{"compound": "Ga4NPAs2", "space_group": "Aem2", "method": "PBE+D3(BJ)", "remark": "doubtful: it includes the strain energy of another functional's geometry", "total energy with respect to the I-4-ordered phase [meV/atom]": 0.149}
{"compound": "tetragonal Ga2 Li1 Na1 Te4", "space_group": "P-42c", "method": "PW91", "remark": "doubtful: it includes the strain energy of another functional's geometry", "total energy with respect to the I-4-ordered phase [meV/atom]": 16.95}
{"compound": "orthorhombic cadmium indium telluride (CdIn2Te4)", "space_group": "Ama2", "method": "LDA", "remark": "doubtful: it includes the strain energy of another functional's geometry", "total energy with respect to the I-4-ordered phase [meV/atom]": 14.60}
{"compound": "orthorhombic Ag2 Al1 Ga1 S4", "space_group": "Ama2", "method": "PBEsol", "remark": "doubtful: it includes the strain energy of another functional's geometry", "total energy with respect to the I-4-ordered phase [meV/atom]": 87.39}
{"compound": "orthorhombic ordered Sn0.25Ge0.625Si0.125", "space_group": "Ama2", "method": "LDA", "total energy with respect to the I-4-ordered phase [meV/atom]": 20.99}